{"formula": "a-InGaZnO4 at a low density of 5.24 g/cm³", "case": "O atom (of a hydroxyl; neighbours In at 2.14 Å (which has 6 O), In at 2.17 Å (5 O); H at 0.967 Å; 0.97 Å from the defect) at interstitial H (charge +1; as a hydroxyl; nearest metals In at 2.6 Å, In at 2.7 Å, Ga at 3.0 Å, Ga at 3.1 Å and Zn at 3.1 Å), spectrum broadened by 1 eV, photon energies calibrated using the experimental ZnO peak", "xc": "r2SCAN with half a core hole", "remark": "such values missed their lab check; a learned potential made the glass", "onset of the O K-edge absorption (where the cross-section reaches 0.25 Mb) [eV]": 533.29, "centroid of the O K-edge absorption (over 528 to 548 eV) [eV]": 539.79, "peak energy of the O K-edge absorption (1st of 3 peaks) [eV]": 535.9, "peak energy of the O K-edge absorption (2nd of 3 peaks) [eV]": 538.8, "peak energy of the O K-edge absorption (3rd of 3 peaks) [eV]": 547.0}